Calculated properties

O vacancy in the vicinity of the a-Al2O3/a-ZrO2 interface, a-Al2O3 side, 0.1 Å from interface 1, local coordination 1 Al + 2 Zr | TASK (remark: one site in one model; the glass itself may hold the carrier; the defect moves or rebonds away from this site; a lower structure may be missing; the same calculation in HSE06 missed its lab check) | +2/+1 trap level above the valence band edge of amorphous ZrO2: 4.01 eV